With ωB97M-V/C-PCM//B3LYP-D4, we obtain for the aqueous cleavage of the Ga-O bond of GaCl2(H2O)-OGa(OH)2(H2O) (a cluster model of Ga2O3) by HCl (3 further explicit waters, etchant at 1 mol/L, its parts already together, a path on which the metal first binds the new group) (remark: this method missed its lab check; includes the metal's uptake of water; the metal may hold too few waters; forms with a further bridge, which can be much lower, were left out) a Gibbs energy of the reactant complex relative to the separated reactants (25 °C) of -50.5 kJ/mol, a Gibbs energy of the first transition state relative to the separated reactants (Ga-Cl forms, 25 °C) of -14.9 kJ/mol, a Gibbs energy of the intermediate relative to the separated reactants (with the bond whole and a new group other than water on the metal, 25 °C) of -43.6 kJ/mol, a Gibbs energy of the second transition state relative to the separated reactants (Ga-O breaks, 25 °C) of -21.2 kJ/mol and a Gibbs energy of the product complex relative to the separated reactants (25 °C) of -29.1 kJ/mol.
With DD-RSH-CAM, we obtain for the point defect As(O) in rutile GeO2 [#136] a distance from the As atom to its nearest neighbour, O (charge +7) of 1.75 Å and a displacement of the As atom from the lattice site (charge +7) of 1.52 Å.
With HSE, we obtain for the (F(O) + Ga(Al)) complex in alpha-Al2O3 (charge 0, spin 1/2, about C1 symmetry, nucleus: Al with 6 O at 1.82 to 1.99 Å, 3.62 Å from the atom with the most spin) (remark: this charge is never the stable one) a quadrupole coupling eQVzz/h of ²⁷Al of -3.91 MHz, a field-gradient asymmetry η of 0.63, a net spin on the atom (in its Voronoi cell) of 0.003 electrons, a net s spin on the atom (in its PAW sphere) of 0.001 electrons, a net p spin on the atom (in its PAW sphere) of 0.001 electrons and a net d spin on the atom (in its PAW sphere) of 0.001 electrons.
With r²SCAN+rVV10 on rescaled rev-vdW-DF2 geometries, we obtain for fluorine outdiffusion at silicon-terminated tetragonal MoSi2(112) (F areal density 1.2 nm⁻², from the energetically preferred site 2.15–4.3 Å below the surface to that in the top 2.15 Å) (remark: not checked against measurements; not the effective barrier, as the route passes a lower minimum that would trap the atom) an energy of the saddle point relative to the starting site (without zero-point energy) of 0.81 eV.
With LDA, we obtain for a bilayer of GaSe-type Ga2SSe (Se-Ga-Ga-S from the bottom) on GaS in AbbA CaaC stacking (stacking notation starts at the bottom, capitals mark anions, common in-plane lattice imposed on the layers) (remark: not checked against measurements) an energy relative to AbbA BccB stacking of -3.47 meV per unit cell, an interlayer spacing between the facing atomic planes of 3.074 Å, an electrostatic potential step (vacuum above minus below) of -169.3 mV, an interlayer shear mode of rigid layers of 16.0 cm-1 and an interlayer breathing mode of rigid layers of 27.8 cm-1.
With r²SCAN, we obtain for a Ga atom (bonded to 4 O; to 5 O without the defect; 2.44 Å from the defect) at interstitial H (charge +1; as a hydroxyl; nearest metals Ga at 2.4 Å, Ga at 2.6 Å, Zn at 2.6 Å, Ga at 2.6 Å and Zn at 3.2 Å) in amorphous Ga-Zn oxide (Ga:Zn = 2:1) (remark: not checked against measurements; a learned potential made the glass; without the cell's charged background, about 0.2 eV higher per unit of positive charge; with the core hole its sign may differ) an initial-state Ga 1s binding-energy shift (relative to its element's mean in the defect-free film) of 0.34 eV and an initial-state Ga 1s binding-energy shift (relative to the same atom without the defect) of 0.29 eV.
Calculations on the pre-reactive complex for the protonolysis reaction Hf(OH)F3 + H2O → Hf(OH)2F2 + HF in the gas phase (S = 0) with PW6B95-D3(BJ)//ωB97X-D3(BJ) (remark: not checked against measurements) yield an enthalpy at 298 K relative to the separated reactants of -64.7 kJ/mol.
With r²SCAN molecular dynamics, we obtain for the fluorine recoil atom in AlF3 (α-AlF3, CN = 2 (Al), 176 atoms, 0 K, knock-on ~3° from [11-20], 39° from the closest bond, miss distance 0.2 Å to the F atom 4.8 Å in front, one MD run with 22.6 eV PKA energy) a kinetic energy of the struck atom (at 30.58 fs) of 2.62 eV, a kinetic energy of the struck atom (at 45.57 fs) of 0.98 eV, a kinetic energy of the struck atom (at 69.64 fs) of 0.00 eV, a kinetic energy of the struck atom (at 101.99 fs) of 0.11 eV, a kinetic energy of the struck atom (at 153.45 fs) of 0.02 eV and a kinetic energy of the struck atom (at 226.74 fs) of 0.06 eV.
With r²SCAN+rVV10, we obtain for Ga-doped wurtzite ZnO with Ga on 4.17% of cation sites and charge-compensating vacancies on 2.08% of cation sites (fully relaxed, one Zn45Ga2O48 SQS, lowest unconstrained polarization switching pathway found for 48 f.u.) a volume per cation site (at the transition state) of 23.84 Å³, a c/a ratio (at the transition state) of 1.606 and a calculated band gap (at the transition state) of 1.2 eV.
Calculations on the point defect Tc(Sn) in rutile SnO2 (charge-state-specific ground-state geometry) with HSE (remark: not checked against measurements) yield a relaxation volume (charge 0) of -2.9 Å³.
With r²SCAN+rVV10, we obtain for the point defect Ge(Se) in rock-salt PbSe (remark: this charge state isn't settled) a Bader charge of the Ge atom (defect charge +4) of 0.50 e and a Bader charge of the Ge atom (defect charge -2) of -0.85 e.
Calculations on the reaction As-As + HF → As-F + H-As of one molecule with one As-As bond in amorphous As2Se3 (at one 2.57 Å bond picked for a low product, with the attacked As bonded to 2 Se and 1 As, and the leaving As to 2 Se and 1 As at angles of 97° and 98° to the bond) with PBE0-D3(BJ) on r²SCAN+rVV10 geometries (remark: a learned potential made the glass; a higher saddle may lie on the way) yield a calculated gap of the cell at Γ (at the transition state) of 2.52 eV.
Calculations on InSb (F-43m) with S replacing 3.12% of the Sb atoms (4.5×10²⁰ cm⁻³) (periodic impurities in the neutral charge state, lattice vectors from r2SCAN+rVV10 before doping) with r²SCAN (remark: not checked against measurements) yield a change from spin-orbit coupling in the Fermi level's depth in the band (undoped host with as many electrons in rigid bands) of -0.122 eV.
With optB88-vdW//rev-vdW-DF2, we obtain for cyclo-[C(CH2CH3)CH2CH2CHCH] on Al-terminated NiAl(100) (remark: the same calculation in rev-vdW-DF2 missed its lab check) a formation energy (against CH4(g) and H2(g)) of 4.22 eV.
With vdW-DF2, we obtain for SiH2Cl2 on unpassivated, bare Cu(110) (coverage 0.93 per nm², reacted: split into SiH2Cl (on Cu) and Cl (on Cu), 1 Si-Cl bond opened) (remark: the same calculation in r2SCAN+rVV10 missed its lab check; other products may be lower) a reactive adsorption energy from the gas (negative if exothermic) of -0.81 eV.
With HSE06 ΔSCF on r²SCAN+rVV10 geometries, we obtain for a Cl atom (bonded to Si, and to Si of the surface; Cl-Si 2.48 Å, Cl-surface Si 2.08 Å) of intact adsorbed Si2Cl6 on pristine (0001) facet of β-phase Si3N4 (surface coverage 0.67 nm⁻²) (remark: its lab check passed, but had no case like this; the surface is metastable, as it has a lower form; partly dissociated, with a bond stretched by over 18%; at best metastable, as a reacted form is lower) a core-level Cl 2p3/2 binding energy (from the vacuum level of the adsorbate-free surface, calibrated to one measured line) of 205.47 eV.
With ωB97M-V//ωB97X-D3(BJ), we obtain for the gas-phase dissociative electron attachment e⁻ + TiCl3(dmp) → TiCl2(dmp) + Cl⁻ (dmp: 3-dimethylaminopropyl) (remark: not checked against measurements) a thermochemical threshold energy at 0 K of -0.15 eV.
With rev-vdW-DF2 on r²SCAN+rVV10 geometries, we obtain for the reaction Hf-O + NH3 → Hf-NH2 + H-O of one molecule with one Hf-O bond in amorphous HfAl2O5 network (at one 1.95 Å bond selected for a low transition-state energy, attacked Hf coordinated by 6 O, leaving O by 1 Al and 1 Hf, Hf–O–Al angle 161°) (remark: barely checked against measurements; a learned potential made the glass; other bonds change too; probably about 0.2 eV too low, to judge by coupled cluster on molecules; the search is unsure in glasses with a metal; next to no barrier is left with zero-point energy; the attacked bond doesn't fully break) an activation barrier (from the molecule's lowest state beside the bond) of 0.04 eV.
With harmonic transition-state theory on r²SCAN+rVV10//rev-vdW-DF2, we obtain for the surface reaction SiH3CH3_ad → SiH2CH3_ad + H_ad on Si-terminated WSi2(112) (tetragonal phase) in the presence of 8.0 coadsorbed Cl per nm² (simulation cell of 1.24 nm² in the surface plane) (remark: the same calculation in rev-vdW-DF2 missed its lab check on clean surfaces' barriers; the surface itself rearranges; the layer rearranges into a lower form than its reference; the layer has a lower arrangement that the search missed; counts from the reactant's rearranged layer; the top may be too high, as its layer is in a higher form than the reactant's; may include a further rebuilding of the surface) a log10 of the forward rate constant in s⁻¹ (200 °C) of -7.8, a log10 of the forward rate constant in s⁻¹ (300 °C) of -4.5 and a log10 of the forward rate constant in s⁻¹ (400 °C) of -2.1.
Calculations on an O atom (bonded to 3 Ga; 3.17 Å from the defect) at an O vacancy holding one H (charge -1; as H on metal; the missing O was bonded to 3 Ga; nearest metals Ga at 1.9 Å, Ga at 2.1 Å, Ga at 2.2 Å, Ga at 3.2 Å and Ga at 3.3 Å) in amorphous In-Ga-O with In:Ga = 1:5 with r²SCAN (remark: not checked against measurements; a learned potential made the glass; metals trap two of the electrons, and in HSE06 such forms are almost never as stable as charge +1; without the cell's charged background, about 0.2 eV higher per unit of positive charge; with the core hole its sign may differ) yield an initial-state O 1s binding-energy shift (relative to its element's mean in the defect-free film) of -0.39 eV and an initial-state O 1s binding-energy shift (relative to the same atom without the defect) of -0.27 eV.
Calculations on the reactant complex of the gas-phase reaction Ru(cyclo[CHCHCHCHN])(EtCp) + Si(OH)3(Si(OH)3) → Ru(Si(OH)3)(EtCp) + Si(OH)3(cyclo[NCHCHCHCH]) (singlet; second reactant: a molecular model of an oxygen vacancy, which is an Si-Si bond; surface modeled: silica) with r²SCAN-D4//ωB97X-D3(BJ) (remark: not checked against measurements) yield an enthalpy at 298 K relative to the separated reactants of -58.5 kJ/mol.
Calculations on neutral Si–N hydrolysis of SiF3-NHSi(OH)3 (Si3N4 cluster model) in water (microsolvated by 3 additional waters, in pure water, associative channel) with LC-ωPBE-D3(BJ)/SMD//B3LYP-D4 (remark: this method missed its lab check) yield a Gibbs energy of the reactant complex relative to the separated reactants (25 °C) of 5.8 kJ/mol, a Gibbs energy of the first transition state relative to the separated reactants (Si-O forms, 25 °C) of 20.0 kJ/mol, a Gibbs energy of the first intermediate relative to the separated reactants (adduct, 25 °C) of -0.4 kJ/mol, a Gibbs energy of the second intermediate relative to the separated reactants (adduct, 25 °C) of 8.4 kJ/mol, a Gibbs energy of the third transition state relative to the separated reactants (H transfer, 25 °C) of 11.3 kJ/mol and a Gibbs energy of the third intermediate relative to the separated reactants (adduct, 25 °C) of -17.7 kJ/mol.
With r²SCAN ΔSCF on r²SCAN+rVV10 geometries, we obtain for an N atom (bonded to 2 C and Al, and to Ir of the surface; one of 2 alike) of intact adsorbed Al(NMe2)3 on clean Ir(111) (surface coverage 0.98 nm⁻²) (remark: its lab check passed, but had no case like this) a core-level N 1s binding energy (from the Fermi level, calibrated to one measured line) of 398.27 eV.
With DD-r²SCAN, we obtain for the (Ga(Si) + H(i)) complex in zinc-blende Si0.5Ge0.5 (alloy with ordered site occupancy, spin-only moment 1 μ_B at charge state -1, 0 μ_B at charge state -2, higher-energy metastable configuration at charge state -1) (remark: one charge is never the lowest (negative U); the pair isn't bound at some charges; depends on the cell's size; from an extrapolated curve; such barriers missed their lab check, and real ones can be far lower) a classical capture barrier from the configuration-coordinate curves (hole capture at charge -2) of 0.53 eV.
With optB88-vdW//rev-vdW-DF2, we obtain for the reaction CN* → C* + N* on Rh(100) (remark: the same calculation in rev-vdW-DF2 missed its lab check) an activation barrier from the adsorbed reactant of 1.76 eV.
Calculations on the (Ca(Ga) + P(N)) complex in alpha-GaN (overall spin moment 0 μB when the defect charge is +1, 1 μB when it is 0, metastable arrangement when it is +1) with r²SCAN (remark: it has rearranged away from the named sites; this method missed its lab check) yield a transition level above valence band (+1/0) of 0.08 eV and a transition level below conduction band (+1/0) of 2.28 eV.
Calculations on an ordered monolayer of the carboxylic acid C13H26O2 (R-COOH → RCOO* + ½ H2, R = dodecyl) on clean ZrN(100) with r²SCAN+rVV10 on rev-vdW-DF2 geometries (remark: not checked against measurements; a small difference, which magnifies errors) yield a reaction energy per added molecule (on going from 3.18 to 3.82 per nm², negative if favourable) of -4.6 eV and a reaction energy per added molecule (on going from 3.82 to 4.77 per nm², negative if favourable) of -4.0 eV.
With B3LYP-D4/C-PCM, we obtain for the wet-etch step in which H2O2 cleaves the Sc-N bond of ScCl2(H2O)-NHSc(OH)2(H2O), a cluster representing ScN, in water without breaking its own O-O bond (pathway with the entering group first bound to the metal, at 1 M etchant with 3 more explicit waters) (remark: this method missed its lab check; rough, as its top isn't a saddle; the metal has fewer neighbors than in many solids, so may react far more easily than its film; the metal may hold too few waters; ωB97M-V's barriers on metals are below measured ones; forms with a further bridge, which can be much lower, were left out) a Gibbs energy rise at 25 °C (between the two points that set ωB97M-V's barrier) of 41.5 kJ/mol.
Calculations on an O atom (bonded to 1 In and 2 Ga at 1.83 to 2.20 Å) in amorphous In-Ga-O with In:Ga = 1:2 (quenched structure 4, no defects) with HSE06 on r²SCAN geometries (remark: such values missed their lab check; a learned potential made the glass) yield a quadrupole coupling C_Q of ¹⁷O of 4.50 MHz.
Calculations on an O vacancy with added H (charge +1; 5.7 Å into the amorphous SiO2 from the interface; nearest its centre are H at 0.1 Å, Si at 1.6 Å and Si at 1.6 Å) in a stack of model 2 of an amorphous SiO2 film on amorphous InGaZnO4 with PBEsol on HSE06 geometries (remark: atoms' shifts narrowly missed their lab check; one small model of the interface) yield an initial-state O 1s binding-energy shift caused by the defect (one atom 3.8 Å from the defect's centre) of 0.80 eV, an initial-state Si 2p binding-energy shift caused by the defect (one atom 3.8 Å from the defect's centre) of 0.86 eV, an initial-state O 1s binding-energy shift caused by the defect (one atom 3.9 Å from the defect's centre) of 0.68 eV and an initial-state Si 2p binding-energy shift caused by the defect (one atom 3.9 Å from the defect's centre) of 0.62 eV.
Calculations on an H atom (of a hydroxyl; nearest O at 0.982 and 1.82 Å; its O has Ga at 1.95 Å (which has 5 O), In at 2.12 Å (6 O)) at interstitial H (charge +1; as a hydroxyl; nearest metals Ga at 2.3 Å, Ga at 2.6 Å, In at 2.8 Å, Zn at 2.9 Å and In at 3.0 Å) in amorphous InGaZnO4 (cooled at 3 K/ps) with r²SCAN (remark: such values missed their lab check, which had only other elements; a learned potential made the glass; includes a lasting rearrangement of the glass) yield a quadrupole coupling C_Q of ²H of 0.242 MHz and a field-gradient asymmetry η of 0.04.
Calculations on polar o-phase (Pca21) Hf0.5Zr0.5O2(001) with RuAl(110) top and bottom contacts shorted together (8 cation planes thick, ordered alloy, CsCl-type RuAl strained to fit the film, abrupt single-domain model, polarization counted from cubic fluorite, with 1/2 N added for each outermost cation at its top interface) with TASK on r²SCAN+rVV10 geometries (remark: not checked against measurements) yield a difference between the polarities in the two interfaces' mean electron barrier (polarized up minus down) of -0.24 eV.